Computed values

Task: estimate the rev-vdW-DF2 result for C_Sc in ScSi(010) (Sc termination, depth 4.8 Å) (axes c < a < b, C relaxes off the site) (remark: run without spin, though it may be magnetic; metastable, as the impurity lies lower away from the site).
Answer: vertical position of C above the clean surface's outermost atoms -4.21 angstrom, off-site relaxation distance of carbon 2.02 angstrom, r(C–nearest Si) 2.00 angstrom, r(C–nearest Sc) 2.19 angstrom, C Bader charge -1.94 e and largest atomic displacement in the host lattice 0.23 angstrom

Q: What does harmonic transition-state theory on r2SCAN+rVV10//rev-vdW-DF2 give for the reaction TiCpCl3* → Ti(cyclo[CCHCHCHCH])Cl3* + H* on Si-terminated TiSi(210) (axes b < c < a) (remark: the same calculation in rev-vdW-DF2 missed its lab check on barriers; the barrier may be too low, as DFT didn't follow the whole path)?
A: The log10 of the forward rate coefficient in s⁻¹ at 200 °C is 2.5, the log10 of the forward rate coefficient in s⁻¹ at 300 °C is 4.3, the log10 of the forward rate coefficient in s⁻¹ at 400 °C is 5.6 and the common logarithm of the reaction probability per molecule striking the surface from the gas at 300 °C is 0.0.